Computed values

| formula | symmetry | method | result |
|---|---|---|---|
| InPdSc | #189 | DFT-r2SCAN | imaginary dielectric function ε2 (interband only) at 0.5 eV 23; imaginary dielectric function ε2 (interband only) at 0.75 eV 25; imaginary dielectric function ε2 (interband only) at 1 eV 35; imaginary dielectric function ε2 (interband only) at 1.25 eV 32; imaginary dielectric function ε2 (interband only) at 1.5 eV 29; imaginary dielectric function ε2 (interband only) at 2 eV 23 |
| MnRu | Pm-3m | DFT-r2SCAN | imaginary dielectric function ε2 (interband only) at 3 eV 22; imaginary dielectric function ε2 (interband only) at 5 eV 10 |
| Sc2Ni | Pnma | DFT-r2SCAN | imaginary dielectric function ε2 (interband only) at 0.5 eV 63; imaginary dielectric function ε2 (interband only) at 0.75 eV 34; imaginary dielectric function ε2 (interband only) at 1 eV 21; imaginary dielectric function ε2 (interband only) at 1.25 eV 19; imaginary dielectric function ε2 (interband only) at 1.5 eV 21; imaginary dielectric function ε2 (interband only) at 2 eV 19 |
| Ta₃InS₆ | #193 | DFT-r2SCAN | imaginary dielectric function ε2 (interband only) at 3 eV 7.8; imaginary dielectric function ε2 (interband only) at 5 eV 10 |
| Co₄YbP₁₂ | #204 | DFT-r2SCAN | imaginary dielectric function ε2 (interband only) at 3 eV 23; imaginary dielectric function ε2 (interband only) at 5 eV 18 |
| YMg2Pt9 | P4/mmm | DFT-r2SCAN | imaginary dielectric function ε2 (interband only) at 3 eV 14; imaginary dielectric function ε2 (interband only) at 5 eV 7.8 |
| AgRu₂Zr₃ | #123 | DFT-r2SCAN | imaginary dielectric function ε2 (interband only) at 3 eV 14; imaginary dielectric function ε2 (interband only) at 5 eV 10 |
| Ba2Ag3SnBi4 | P-4m2 | r2SCAN+rVV10 | imaginary dielectric function ε2 (interband only) at 3 eV 13; imaginary dielectric function ε2 (interband only) at 5 eV 5.9 |
| Pt₂B | #194 | DFT-r2SCAN | imaginary dielectric function ε2 (interband only) at 0.5 eV 85; imaginary dielectric function ε2 (interband only) at 0.75 eV 38; imaginary dielectric function ε2 (interband only) at 1 eV 25; imaginary dielectric function ε2 (interband only) at 1.25 eV 19; imaginary dielectric function ε2 (interband only) at 1.5 eV 18; imaginary dielectric function ε2 (interband only) at 2 eV 15 |
| pyrite-type OsTe₂ | - | DFT-r2SCAN | imaginary dielectric function ε2 (interband only) at 0.5 eV 1.1; imaginary dielectric function ε2 (interband only) at 0.75 eV 0.89; imaginary dielectric function ε2 (interband only) at 1 eV 0.86; imaginary dielectric function ε2 (interband only) at 1.25 eV 1.3; imaginary dielectric function ε2 (interband only) at 1.5 eV 2.0; imaginary dielectric function ε2 (interband only) at 2 eV 4.4 |
| PdPrSb | #194 | DFT-r2SCAN | imaginary dielectric function ε2 (interband only) at 0.5 eV 2.4; imaginary dielectric function ε2 (interband only) at 0.75 eV 1.7; imaginary dielectric function ε2 (interband only) at 1 eV 3.6; imaginary dielectric function ε2 (interband only) at 1.25 eV 39; imaginary dielectric function ε2 (interband only) at 1.5 eV 28; imaginary dielectric function ε2 (interband only) at 2 eV 18 |
| IrPd2In4 | I4/mmm | DFT-r2SCAN | imaginary dielectric function ε2 (interband only) at 0.5 eV 42; imaginary dielectric function ε2 (interband only) at 0.75 eV 18; imaginary dielectric function ε2 (interband only) at 1 eV 9.8; imaginary dielectric function ε2 (interband only) at 1.25 eV 8.3; imaginary dielectric function ε2 (interband only) at 1.5 eV 8.3; imaginary dielectric function ε2 (interband only) at 2 eV 9.5 |
| PtRhY₂ | #123 | DFT-r2SCAN | imaginary dielectric function ε2 (interband only) at 3 eV 7.3; imaginary dielectric function ε2 (interband only) at 5 eV 9.7 |
| InCu₂Er₂ | #127 | DFT-r2SCAN | imaginary dielectric function ε2 (interband only) at 3 eV 11; imaginary dielectric function ε2 (interband only) at 5 eV 5.8 |
| Sr2PdAs3 | Fmmm | r2SCAN+rVV10 | imaginary dielectric function ε2 (interband only) at 3 eV 11; imaginary dielectric function ε2 (interband only) at 5 eV 7.3 |
| Au₂Pd₃Zr₂ | #12 | DFT-r2SCAN | imaginary dielectric function ε2 (interband only) at 0.5 eV 26; imaginary dielectric function ε2 (interband only) at 0.75 eV 24; imaginary dielectric function ε2 (interband only) at 1 eV 20; imaginary dielectric function ε2 (interband only) at 1.25 eV 21; imaginary dielectric function ε2 (interband only) at 1.5 eV 21; imaginary dielectric function ε2 (interband only) at 2 eV 21 |
| TiYAsO | #129 | DFT-r2SCAN | imaginary dielectric function ε2 (interband only) at 3 eV 7.1; imaginary dielectric function ε2 (interband only) at 5 eV 8.6 |
| GaAg₅Pd₆ | #71 | DFT-r2SCAN | imaginary dielectric function ε2 (interband only) at 0.5 eV 47; imaginary dielectric function ε2 (interband only) at 0.75 eV 24; imaginary dielectric function ε2 (interband only) at 1 eV 23; imaginary dielectric function ε2 (interband only) at 1.25 eV 25; imaginary dielectric function ε2 (interband only) at 1.5 eV 24; imaginary dielectric function ε2 (interband only) at 2 eV 17 |
| AgBa₂As₃ | #69 | r2SCAN+rVV10 | imaginary dielectric function ε2 (interband only) at 3 eV 11; imaginary dielectric function ε2 (interband only) at 5 eV 6.5 |
| SnZnCa₂ | #11 | DFT-r2SCAN | imaginary dielectric function ε2 (interband only) at 3 eV 9.2; imaginary dielectric function ε2 (interband only) at 5 eV 5.7 |
| ZnAg₈ | #139 | DFT-r2SCAN | imaginary dielectric function ε2 (interband only) at 3 eV 0.45; imaginary dielectric function ε2 (interband only) at 5 eV 3.7 |
| ZnAuMg₆ | #139 | DFT-r2SCAN | imaginary dielectric function ε2 (interband only) at 0.5 eV 50; imaginary dielectric function ε2 (interband only) at 0.75 eV 59; imaginary dielectric function ε2 (interband only) at 1 eV 65; imaginary dielectric function ε2 (interband only) at 1.25 eV 52; imaginary dielectric function ε2 (interband only) at 1.5 eV 30; imaginary dielectric function ε2 (interband only) at 2 eV 13 |
| Ir₄TbB₄ | #86 | DFT-r2SCAN | imaginary dielectric function ε2 (interband only) at 3 eV 14; imaginary dielectric function ε2 (interband only) at 5 eV 10 |
| GaPt₇Ca₂As₃ | #119 | DFT-r2SCAN | imaginary dielectric function ε2 (interband only) at 3 eV 12; imaginary dielectric function ε2 (interband only) at 5 eV 7.3 |